Task: estimate the LAK result for cubic TiPtAl2 (space group No. 225) (uniaxially strained by +1% along [110]).
Answer: calculated band gap 0.0 eV

Measurements on TiO2 (P42/mnm) find a band gap of 3.1 eV (rutile, nominal reported gap).
Task: estimate the GW (G₀W₀@PBE) result for rutile (titanium dioxide).
Answer: calculated band gap 3.2 eV

Q: What does PBE+D3(BJ) give for monoclinic ordered InP0.75As0.25 (space group No. 8) (-0.5% (010) biaxial strain)?
A: The calculated band gap is 0.4 eV.

Q: What does PBEsol give for tetragonal Ga2AlP3 (space group No. 119) (uniaxially strained by +1% along [100])?
A: The calculated band gap is 1.4 eV.

Q: What does PBEsol give for Sr2ZrTiO6 (space group P4/mmm)?
A: The calculated band gap is 2.3 eV.

Task: estimate the HSEsol result for monoclinic Pb2ScTaS6 (space group No. 12).
Answer: calculated band gap 1.2 eV

Q: What does PBEsol give for trigonal TaMoSe3Te (space group No. 156)?
A: The calculated band gap is 0.0 eV.

Q: What does HSE06@PBE give for cubic Cs2PbGeI6 (space group No. 225) (+2% (001) biaxial strain)?
A: The calculated band gap is 1.2 eV.